We ran DD-PBE0 on HSE06 geometries on a missing boron atom adjacent to oxygen at the nitrogen position in h-boron nitride [P6<sub>3</sub>/mmc, no. 194] (at the measured lattice, charge -1, spin 1/2, about C2v symmetry, nucleus: B with 3 N at 1.40 to 1.49 Å, 1.4 Å from the atom with the most spin, mean of 2 alike) and found that its ¹¹B Fermi contact term A<sub>iso</sub> is 9.17 MHz, its ¹¹B anisotropic hyperfine constant b (A∥ = a + 2b) is 5.25 MHz, its nuclear quadrupole coupling constant of ¹¹B is 3.43 MHz and its Voronoi spin population of the atom is 0.011 electrons.